First-principles data

* tetragonal HgGeBi2 [I-42d], +0.8% [110] uniaxial strain: DFT-r2SCAN strain averaged over the two transverse directions -0.278 %
* MnIr2Sn4 [R-3m]: vdW-DF-cx (remark: not the ground state) density of states N(E) averaged over approximately E_F ± 0.2 eV 0.675 states/eV per atom, spin polarization near the Fermi level -35.84 %, maximum spin magnetic moment on a single atom 3.202 μB
* tetragonal Pb3SeTe2 [I4/mmm]: DFT (LDA) median energy of optical transitions 1.957 eV
* monoclinic InAl7As7Bi [Cm]: GW (G0W0@r2SCAN) calculated VBM–CBM gap 1.41 eV
* cubic AgTlVF6 [F-43m]: DFT-PBEsol density of states N(E) averaged over approximately E_F ± 0.2 eV 0.915 states/eV per atom, spin polarization near the Fermi level 100 %, maximum spin magnetic moment on a single atom 0.783 μB
* tetragonal La2Mn3ZnSi4 [P-4m2], magnetic ordering: ferromagnetic: DFT-PBEsol density of states N(E) averaged over approximately E_F ± 0.2 eV 0.681 states/eV per atom, spin polarization near the Fermi level -24.90 %, maximum spin magnetic moment on a single atom 2.771 μB
* tetragonal CaIr2In2 [I4/mmm], +2% [001] uniaxial strain: DFT-r2SCAN strain averaged over the two transverse directions -0.931 %
* cubic Ta7Co [Im-3m]: DFT-HSE06 formation enthalpy 0.11 eV per atom